Calculated properties

Calculations on the S_P–N_P complex in GaP (charge +1, atom: Ga with 1 N at 2.02 Å, 2 P at 2.37 Å and 1 S at 2.52 Å, 2.0 Å from the defect) with r2SCAN ΔSCF (remark: such values missed their lab check, which had only other elements; one k-point can split like atoms by about 0.3 eV) yield a Ga 2p binding energy shift with respect to the pristine bulk of 0.93 eV, a Ga 2p BE shift due to initial-state effects, relative to the perfect lattice of 0.73 eV and a final-state term of the Ga 2p CLS (referenced to the defect-free bulk) of 0.20 eV. With r2SCAN with a full core hole, we obtain for an O atom (of a hydroxyl; neighbours In at 2.18 Å (which has 5 O), In at 2.30 Å (6 O), In at 2.63 Å (6 O); H at 0.978 Å; 0.98 Å from the defect) at interstitial H (charge +1; as a hydroxyl; nearest metals Zn at 2.7 Å, In at 2.7 Å, In at 2.9 Å, Zn at 3.0 Å and In at 3.2 Å) in a-InZnO (In:Zn = 2:1) (1 eV broadening, energy scale calibrated to ZnO's measured peak) (remark: such values missed their lab check; a learned potential made the glass) an E_onset (O K-edge, σ = 0.25 Mb) of 533.18 eV, a centre of gravity of the oxygen K-edge X-ray absorption spectrum over 528–548 eV of 538.80 eV, a 1st peak energy in O K-XANES (of 2 peaks) of 536.2 eV and a position of the 2nd of 2 oxygen K-edge absorption peaks of 538.8 eV. With r2SCAN+rVV10, we obtain for the etch step *NiCl + *Cl → NiCl2(g) (the Ni is an adatom, and takes Cl from the terrace) on Ni(111) with 1.2 Cl per nm² on its terrace (0.83 nm² cell) (remark: not checked against measurements; a higher saddle may lie on the way) a ΔE‡ of 0.18 eV and an Ea,rev (from the adsorbed products) of 0.24 eV. Calculations on an ordered monolayer of the thiol C18H38S (R-SH → RS* + ½ H2, R = octadecyl) on bare CoSi2(111), ending in a Si-Co-Si trilayer (5.47 molecules per nm², 2 per cell) with r2SCAN+rVV10 on rev-vdW-DF2 geometries (remark: this kind of calculation missed its lab check; such changes were mostly too negative) yield a work function difference (coated minus uncoated) of -2.21 eV.